DFT results

Crystal  Symmetry  Theory  Result
CaAl3  Pm-3m  DFT-r2SCAN  density 2.56 g/cm³; energy above competing phases 127 meV/atom; cohesive energy 3.36 eV/atom; states at Fermi level 0.27 per eV per atom
KCuSe  P63/mmc  r²SCAN+rVV10  density 4.27 g/cm³; energy above competing phases 11 meV/atom; cohesive energy 3.39 eV/atom
Ta41Sb8Se8  C2  DFT-r2SCAN  density 12.91 g/cm³; cohesive energy 6.68 eV/atom; states at Fermi level 0.603 per eV per atom
clinopyroxene CaZnGe2O6  C2/c  DFT-r2SCAN  density 4.82 g/cm³; energy above competing phases 10 meV/atom; cohesive energy 4.99 eV/atom
B4As4S7  P-1  r²SCAN+rVV10  density 3.13 g/cm³; energy above competing phases 42 meV/atom; cohesive energy 4.24 eV/atom
Sr3Cu2In3  C2/m  DFT-r2SCAN  density 5.42 g/cm³; energy above competing phases 49 meV/atom; cohesive energy 2.92 eV/atom; states at Fermi level 0.48 per eV per atom
Cu2NbSi  Cmcm  DFT (LDA)  density 8.03 g/cm³; energy above competing phases 28 meV/atom; states at Fermi level 0.36 per eV per atom
La4FeIr5  C2/m  DFT-r2SCAN  density 12.02 g/cm³; energy above competing phases 66 meV/atom; cohesive energy 6.25 eV/atom; states at Fermi level 0.59 per eV per atom
Rb2La2S3  R-3m  r²SCAN+rVV10  density 3.76 g/cm³; energy above competing phases 30 meV/atom; cohesive energy 4.69 eV/atom; states at Fermi level 0.37 per eV per atom
LiCu15InB15S32  P1  B3LYP  density 3.85 g/cm³; energy above competing phases 78 meV/atom
Ba2Sc8Ir5Cu3  I4/mmm  DFT-r2SCAN  density 7.31 g/cm³; energy above competing phases 83 meV/atom; cohesive energy 5.31 eV/atom; states at Fermi level 0.61 per eV per atom
RbMoS2  P21/m  DFT-r2SCAN  density 4.64 g/cm³; energy above competing phases 126 meV/atom; cohesive energy 4.03 eV/atom
K4Co2W2N7  P-1  DFT-r2SCAN  density 4.62 g/cm³; energy above competing phases 85 meV/atom; cohesive energy 4.55 eV/atom
CsC8  Fddd  DFT-r2SCAN  density 2.99 g/cm³; energy above competing phases -23 meV/atom; cohesive energy 6.92 eV/atom; states at Fermi level 0.19 per eV per atom
LiCuZn4In2Te8  P-42m  r²SCAN+rVV10  density 5.57 g/cm³; energy above competing phases 7 meV/atom; cohesive energy 2.89 eV/atom
Ba2TaF9  P-62m  DFT-r2SCAN  density 6.25 g/cm³; energy above competing phases 37 meV/atom; cohesive energy 5.53 eV/atom
Sr3Pt2Sb2I  R-3m  r²SCAN+rVV10  density 7.10 g/cm³; energy above competing phases -16 meV/atom; cohesive energy 4.43 eV/atom; states at Fermi level 0.15 per eV per atom
Sc6Pd7Al16  Fm-3m  DFT-r2SCAN  density 5.03 g/cm³; energy above competing phases 6 meV/atom; cohesive energy 4.57 eV/atom; states at Fermi level 0.49 per eV per atom
Hg2ScIn3Sn2S12  Imm2  r²SCAN+rVV10  density 4.98 g/cm³; energy above competing phases 33 meV/atom; cohesive energy 3.63 eV/atom
MS2-LiB  P63/mmc  DFT-r2SCAN  density 1.29 g/cm³; energy above competing phases 41 meV/atom; cohesive energy 4.08 eV/atom; states at Fermi level 0.15 per eV per atom
As6S5  P1  r²SCAN+rVV10  density 3.60 g/cm³; energy above competing phases 23 meV/atom; cohesive energy 3.19 eV/atom
Mg8MoCd8Sn15As31Se  P1  r²SCAN+rVV10  density 5.06 g/cm³; energy above competing phases 50 meV/atom; cohesive energy 3.10 eV/atom
B23C18N23  Cm  DFT-r2SCAN  density 2.18 g/cm³; energy above competing phases 27 meV/atom; cohesive energy 7.04 eV/atom; states at Fermi level 0.04 per eV per atom
Ni3Ir2Pt2  R-3m  DFT-r2SCAN  density 16.96 g/cm³; energy above competing phases 52 meV/atom; cohesive energy 5.68 eV/atom; states at Fermi level 0.71 per eV per atom